Within r²SCAN+rVV10+SOC, a neutral S vacancy (next to 3 Ta) in Hf2TaS2Se4 in P3m1 (36-atom cell) is found to have a density of states within about 0.4 eV of the Fermi level of 0.216 states/eV per atom.

A neutral Ni interstitial in Al<sub>9</sub>Cu<sub>2</sub>Ni<sub>2</sub>Pt<sub>2</sub> in P3m1, #156 (45-atom cell) was studied in DFT (PBEsol), where its density of states within about 0.4 eV of the Fermi level equals 0.243 states/eV per atom.

Within r2SCAN meta-GGA, SnFe<sub>2</sub>ScO<sub>6</sub> in R3, #146 (remark: doubtful: the run may have ended in a false, metastable or unconverged electronic or spin state) is found to have a density of states within about 0.4 eV of the Fermi level of 0.433 states/eV per atom, a spin polarisation near the Fermi level of -33.63 % and a largest spin moment on one atom of 3.793 μB.

V<sub>3</sub>TaTi<sub>4</sub>C<sub>4</sub> in R3m, #160 was studied in vdW-DF-C09, where its density of states within about 0.4 eV of the Fermi level equals 0.815 states/eV per atom.

Pt substituting for Ti in NiAs-type titanium monoselenide (1 in 18) was studied in r2SCAN meta-GGA, where its density of states within about 0.4 eV of the Fermi level equals 0.721 states/eV per atom.

AlRe<sub>8</sub>Ti<sub>2</sub>Zr in P3m1, #156 was studied in DFT-LDA, where its density of states within about 0.4 eV of the Fermi level equals 0.816 states/eV per atom.

A neutral vacancy on the Ca sublattice (20-fold site) in PdPt<sub>6</sub>Ca<sub>3</sub>B<sub>2</sub> in C2/m, #12 (36-atom cell) was studied in r²SCAN+SOC, where its density of states within about 0.4 eV of the Fermi level equals 0.325 states/eV per atom.

Cr substituting for Al in AlTa<sub>2</sub>C MAX phase in P6<sub>3</sub>/mmc, #194 (1 in 8) was studied in DFT (PBEsol), where its density of states within about 0.4 eV of the Fermi level equals 0.382 states/eV per atom, its spin polarisation near the Fermi level equals 2.05 % and its largest spin moment on one atom equals 2.539 μB.

Within MS0, a neutral Y interstitial in Mg2Y3 in P4/mmm (40-atom cell) is found to have a density of states within about 0.4 eV of the Fermi level of 1.074 states/eV per atom.

Ir substituting for Ru in RuCa<sub>6</sub>O<sub>8</sub> in Fm-3m, #225 (1 in 4) was studied in r2SCAN meta-GGA, where its density of states within about 0.4 eV of the Fermi level equals 0.217 states/eV per atom, its spin polarisation near the Fermi level equals -73.58 %, its net spin moment of the cell equals 7 μB and its largest spin moment on one atom equals 1.492 μB.

A neutral Ga antisite on the Ru site in Ga<sub>3</sub>RuMg<sub>2</sub> in R-3m, #166 (24-atom cell) was studied in HSE06 hybrid DFT, where its density of states within about 0.4 eV of the Fermi level equals 0.252 states/eV per atom.

Bi substituting for Hf (site 3 of 3) in Hf5TiN6 in P-6m2 (1 in 20) was studied in r²SCAN+SOC, where its density of states within about 0.4 eV of the Fermi level equals 0.252 states/eV per atom.